Computed values

Calculations on a surface Ti atom (bonded to 5 N, and to O of the adsorbate; level with the adsorbate-free surface's top heavy atom; one of 2 alike) beside intact adsorbed CO2 on clean TiN(100) surface (coverage 0.86 × 10¹⁴ cm⁻²) with RPBE ΔSCF on r²SCAN+rVV10 geometries (remark: its lab check passed, but had no case like this) yield a Ti 2p3/2 relative binding energy (substrate line set to zero) of 0.26 eV.